DFT results

Formula & Space group & Case & Method & Calculated largest E$_{g}$ near the Fermi energy [eV] & Calculated energy gap between occupied and unoccupied states [eV] & experimental value \\
\hline
BaTiO$_{3}$ & C222$_{1}$, orthorhombic & Lu on the Ba site (Lu$_{Ba}$) (site 1 of 2), 1 out of 6 & optB88-vdW & 2.204 & 0.000 & undoped BaTiO3 (P4mm): band gap = 3.1 eV (single crystal) \\